DFT results

VOF [P21/c, no. 14] was studied in r2SCAN+U, where its electron mass (at 6° from c) equals 6.1 m_e, its electron mass (along b) equals 7.5 m_e and its electron mass (at 6° from the normal to the bc plane) equals 42 m_e. FrCeAuS3 [Cmcm, no. 63] was studied in r2SCAN+rVV10, where its electron mass (along a) equals 14 m_e.